Computed values

Formula	Symmetry	System	Theory	Result
CaNi2O3	Pmmn, orthorhombic	lattice parameters set to CaCu2O3 values	DFT-PBEsol	electronic density of states near the Fermi level (within about 0.4 eV) 1.073 states/eV per atom; spin polarization ratio near the Fermi energy -11.00 %; maximum spin magnetic moment on a single atom 0.108 μB
NpSi2 (neptunium disilicide)	C2/c, monoclinic	ε_biax = +4.5% in the (001) plane, all other strains zero	DFT (r2SCAN)	electronic density of states near the Fermi level (within about 0.4 eV) 0.887 states/eV per atom; maximum spin magnetic moment on a single atom 3.817 μB
MgZrCoRh	P-42m	-	DFT (r2SCAN)	electronic density of states near the Fermi level (within about 0.4 eV) 0.379 states/eV per atom; polycrystalline shear modulus in the Voigt-Reuss-Hill approximation 66.27 GPa; aggregate Young's modulus Y (VRH) 172.7 GPa; elastic tensor component C11 219.6 GPa; elastic tensor component C12 133.0 GPa; elastic tensor component C13 92.63 GPa
Mn5Pt	Cmmm, orthorhombic	-	mTASK	electronic density of states near the Fermi level (within about 0.4 eV) 0.500 states/eV per atom; maximum spin magnetic moment on a single atom 3.964 μB
MgCu7O8	Cm, monoclinic	-	DFT-PBEsol	electronic density of states near the Fermi level (within about 0.4 eV) 1.023 states/eV per atom
Li7Mn5O12	P2/m	-3% biaxial strain in the (100) plane	OFR2	electronic density of states near the Fermi level (within about 0.4 eV) 0.222 states/eV per atom; spin polarization ratio near the Fermi energy -99.73 %; maximum spin magnetic moment on a single atom 2.301 μB
TiPdGe	Pnma, orthorhombic	-	hybrid DFT (HSE06)	electronic density of states near the Fermi level (within about 0.4 eV) 0.222 states/eV per atom
NbTa5Mo6	Immm, orthorhombic	under +1.8% shear between [001] and [010]	hybrid DFT (HSE06)	electronic density of states near the Fermi level (within about 0.4 eV) 0.634 states/eV per atom
Zr5Se8Te2	P3m1, trigonal	under biaxial strain of -3% in the (0001) plane	OFR2	electronic density of states near the Fermi level (within about 0.4 eV) 0.219 states/eV per atom
HfNi6Ge6	P6/mmm	+1.5% biaxial strain in the (0001) plane, other dimensions held	DFT (r2SCAN)	electronic density of states near the Fermi level (within about 0.4 eV) 0.559 states/eV per atom; strain energy 6.381 meV atom⁻¹; direction-averaged in-plane stress σip (positive for tension) 4.961 GPa
Nb8Co4SnSb3	Cm, monoclinic	ε_biax = -3.6% in the (100) plane, all other strains zero	BEEF-vdW	electronic density of states near the Fermi level (within about 0.4 eV) 0.895 states/eV per atom
Ga7Bi3As2Sb2	R3m, rhombohedral	-	DFT (r2SCAN)	electronic density of states near the Fermi level (within about 0.4 eV) 0.067 states/eV per atom
TaSn3S5Te3	P3m1, trigonal	-	HSE06+D3(BJ)	electronic density of states near the Fermi level (within about 0.4 eV) 0.461 states/eV per atom
Ca3Re2O7	I4/mmm, tetragonal	-	DFT-PBEsol	electronic density of states near the Fermi level (within about 0.4 eV) 0.381 states/eV per atom
Sn7Ge4Pb	P3m1	-	DFT (LDA)	electronic density of states near the Fermi level (within about 0.4 eV) 0.114 states/eV per atom
CrPt12Zn3	P4/mmm, tetragonal	-	DFT (r2SCAN)	electronic density of states near the Fermi level (within about 0.4 eV) 0.774 states/eV per atom; spin polarization ratio near the Fermi energy 13.61 %; maximum spin magnetic moment on a single atom 2.920 μB